First-principles data

amorphous In-Ga-Zn oxide (In:Ga:Zn = 1:2:1), O atom (neighbours Ga at 1.88 Å (which has 4 O), Zn at 1.91 Å (3 O), Zn at 1.99 Å (5 O); 3.06 Å from the defect) at an O vacancy (charge +1; the missing O was bonded to 1 In, 1 Ga and 1 Zn; nearest metals In at 1.9 Å, Zn at 2.0 Å, Ga at 2.6 Å, Ga at 3.7 Å and Ga at 3.9 Å) | LAK on r²SCAN geometries (remark: not checked against measurements; a learned potential made the glass; this form is never the stable one in HSE06) | A_iso(¹⁷O): -71.0 MHz | principal ¹⁷O hyperfine coupling constant of smallest magnitude: -52.0 MHz | intermediate-magnitude principal component of the oxygen-17 hyperfine interaction: -52.0 MHz | largest-magnitude principal component of the oxygen-17 hyperfine interaction: -109 MHz
amorphous SiO2 with 4.1 OH per nm², reaction O-H* + Ru(acac)3 → O-Ru(acac)2* + Hacac (Ru(acac)3 = tris(acetylacetonato)ruthenium) at a full inhibitor layer of (dimethylamino)trimethylsilane (bound by SiMe3(NMe2) + H* → SiC3H9* + C2H7N; 2.8 per nm²), 1.45 nm² cell, gas at 10 Pa | transition-state theory on rev-vdW-DF2//r²SCAN+rVV10 (remark: not checked against measurements; from a constrained structure, not a true saddle; one patch of a glass that a learned potential made; the slab has a lower form; with estimated vibrations) | log10 of the reactive sticking probability at 250 °C: -41.2